DFT results

crystal  space group  method  result
YRhAs  P2_1/m  r2SCAN  PDOS(E_F) of yttrium 4d orbitals per eV per atom of Y 0.43; PDOS(E_F) of rhodium 4d orbitals per eV per atom of Rh 0.89; PDOS(E_F) of arsenic 4s orbitals per eV per atom of As 0.014; PDOS(E_F) of arsenic 4p orbitals per eV per atom of As 0.35
CrP2O7  P2_1  r2SCAN+U shifted to the HSE06 gap  calculated absorption onset relative to the band gap 0.00 eV; lowest photon energy with direct absorption coefficient α_dir ≥ 10 μm⁻¹ 2.17 eV; α at 589 nm (direct transitions only) 2.5 per μm; limiting efficiency of a 0.5-micrometre-thick solar cell based on the direct absorption spectrum 20.8 %
KPaO2S  P4mm  r2SCAN  calculated lowest direct bandgap including spin-orbit interaction 2.50 eV
Y5Rh4Ir  P4/mmm  r2SCAN  enthalpy of formation -0.87 eV per atom
TlY(SO4)2  P-3m1  r2SCAN shifted to the HSE06 gap  zero-frequency electronic refractive index 1.62; high-frequency dielectric constant ε_∞ 2.63; refractive index at 589 nm 1.64; optical birefringence (λ → ∞) 0.020; double refraction for 589 nm light 0.020; Abbe number V_d 54
Ca6InAl2  Immm  r2SCAN  volume 32.3 Å^3/atom
LuCoGe2  Cmcm  r2SCAN  V_zz at the Lu nucleus 9.85 ×10²¹ V/m²; EFG asymmetry (Lu) 0.15; magnitude of C_Q(Lu) 831 MHz; max. NQR freq. (Lu) 178 MHz; V_zz at the Co nucleus 0.30 ×10²¹ V/m²; EFG asymmetry (Co) 0.08
Sc3Ni2Cu  P4/mmm  r2SCAN  L* 65; CIELAB red-green coordinate a* 3; color parameter b* 0.00; C* 3
Sr5AgZn2  I4/mcm  r2SCAN  average Bader volume per Sr atom 27.1 Å³; average Bader volume per Ag atom 60.9 Å³; average Bader volume per Zn atom 43.6 Å³
CaPd5P2  Immm  r2SCAN  ε_2 at 0.5 eV excluding the intraband (Drude) term 84; ε_2 at 0.75 eV excluding the intraband (Drude) term 41; ε_2 at 1 eV excluding the intraband (Drude) term 24; ε_2 at 1.25 eV excluding the intraband (Drude) term 17; ε_2 at 1.5 eV excluding the intraband (Drude) term 15; ε_2 at 2 eV excluding the intraband (Drude) term 13
(NH4)2C4O4  P2_1/c  HSE06  calculated band-gap energy 4.19 eV
ScMgPd4Ga2  P4/mmm  r2SCAN  average Bader volume per Sc atom 9.8 Å³; average Bader volume per Mg atom 5.3 Å³; average Bader volume per Pd atom 19.9 Å³; average Bader volume per Ga atom 14.2 Å³